Calculated properties

Within optPBE-vdW, the (11-20) surface of KZnSb (P-6m2) (9.0 Å film) is found to have an E_vac − E_CBM of 3.04 eV.
Within DFT-PBEsol, the (100) surface of ZrSbSe (Immm) (5.6 Å film) is found to have a mean NN distance of 2.687 Å, a geometric slab thickness excluding atomic radii of 4.434 Å and a shortest interatomic distance of 2.529 Å.